{"compound": "orthorhombic Ca6MgNiPt intermetallic", "space_group": "Immm", "method": "r2SCAN", "ratio of the second-largest to the largest principal plasma energy": 0.92, "planar-surface α_s [%]": 33, "visible light transmission (VLT) at 10 nm film thickness [%]": 46, "plasmonic quality factor −ε_1/ε_2 at 633 nm": 0.97, "optical reflectivity at a wavelength of 633 nm [%]": 67, "polarization-dependent reflectance difference (633 nm) [points]": 4}
{"compound": "orthorhombic (SF3)(BF4)", "space_group": "Pnma", "system": "element: S", "method": "the Bethe-Salpeter equation for an X-ray absorption spectrum (on r²SCAN's bands)", "BSE-calculated cross-section σ at the first peak of the sulfur K-edge NEXAFS spectrum [Mb]": 1.43}
{"compound": "Fe3GaAsTe3", "space_group": "P-3m1", "method": "r2SCAN", "density [g/cm3]": 6.22, "cohesive energy (E_coh) [eV/atom]": 3.46, "total DOS at the Fermi energy [per eV per atom]": 0.24}
{"compound": "tetragonal LiSiC2", "space_group": "I4_1/amd", "method": "r2SCAN", "ΔH_f [eV/atom]": 0.5}